DFT results

Within transition-state theory on optB88-vdW//r2SCAN+rVV10, the reaction O-H* + SiMe3(NMe2) → O-SiMe3* + HNMe2 (SiMe3(NMe2) = (dimethylamino)trimethylsilane) on amorphous SiO2 with 4.1 OH per nm² (1.45 nm² cell, gas at 10 Pa) (remark: not checked against measurements; one patch of a glass that a learned potential made; the slab has a lower form) is found to have an Ea,des of the gaseous product at 250 °C (Arrhenius) of 0.57 eV and a lg(k_des/s⁻¹) for gaseous product desorption, T = 250 °C of 10.3.